Computed values

- Al2ZnSrS5 (P2_1/c): r2SCAN mass per unit volume 2.81 g/cm³, energy above the convex hull of competing phases 130 meV/atom, atomisation energy per atom 4.21 eV atom⁻¹
- FeZnO2 (P-4m2): r2SCAN+U mass per unit volume 5.25 g/cm³, energy above the convex hull of competing phases 49 meV/atom
- IrCu4O4 (Pmmm): r2SCAN mass per unit volume 8.54 g/cm³, energy above the convex hull of competing phases 50 meV/atom, atomisation energy per atom 4.42 eV atom⁻¹, DOS at EF 0.16 per eV per atom
- ReUO6 (Pc): r2SCAN+rVV10 mass per unit volume 6.82 g/cm³, energy above the convex hull of competing phases 44 meV/atom, atomisation energy per atom 6.35 eV atom⁻¹
- Rb2PdCr2Te4 (P42/nnm): r2SCAN+rVV10 mass per unit volume 5.38 g/cm³, energy above the convex hull of competing phases 95 meV/atom, atomisation energy per atom 3.25 eV atom⁻¹, DOS at EF 0.58 per eV per atom
- RuZr2O6 (P2_1/c): r2SCAN mass per unit volume 6.07 g/cm³, energy above the convex hull of competing phases 102 meV/atom, atomisation energy per atom 6.65 eV atom⁻¹
- ZnRb5GeBr3 (P2_1/m): r2SCAN mass per unit volume 3.30 g/cm³, energy above the convex hull of competing phases 38 meV/atom, atomisation energy per atom 2.54 eV atom⁻¹
- SnHf2O6 (P2_1/c): r2SCAN+rVV10 mass per unit volume 9.12 g/cm³, energy above the convex hull of competing phases 46 meV/atom, atomisation energy per atom 6.95 eV atom⁻¹
- Ga3AuO6 (Pmc2_1): r2SCAN mass per unit volume 6.28 g/cm³, energy above the convex hull of competing phases 43 meV/atom, atomisation energy per atom 4.46 eV atom⁻¹
- MoCa3O5 (P1): r2SCAN mass per unit volume 4.20 g/cm³, energy above the convex hull of competing phases 107 meV/atom, atomisation energy per atom 5.70 eV atom⁻¹
- MoSnN (Pmc2_1): r2SCAN+rVV10 mass per unit volume 8.18 g/cm³, energy above the convex hull of competing phases 95 meV/atom, atomisation energy per atom 5.07 eV atom⁻¹, DOS at EF 0.39 per eV per atom
- Li2PO3F (R-3): r2SCAN mass per unit volume 2.31 g/cm³, energy above the convex hull of competing phases 32 meV/atom, atomisation energy per atom 4.91 eV atom⁻¹
- Ti6N5 (C2/m): r2SCAN mass per unit volume 5.23 g/cm³, energy above the convex hull of competing phases -31 meV/atom, atomisation energy per atom 6.59 eV atom⁻¹, DOS at EF 0.45 per eV per atom
- IrBi2O5 (Immm): r2SCAN+rVV10 mass per unit volume 11.00 g/cm³, energy above the convex hull of competing phases 173 meV/atom, atomisation energy per atom 4.41 eV atom⁻¹, DOS at EF 0.23 per eV per atom
- FeLa2Te4 (I4/mmm): r2SCAN+rVV10 mass per unit volume 6.92 g/cm³, energy above the convex hull of competing phases 87 meV/atom, atomisation energy per atom 4.66 eV atom⁻¹, DOS at EF 0.28 per eV per atom
- ZnPdNa (P4/nmm): r2SCAN mass per unit volume 4.98 g/cm³, atomisation energy per atom 2.60 eV atom⁻¹, DOS at EF 0.285 per eV per atom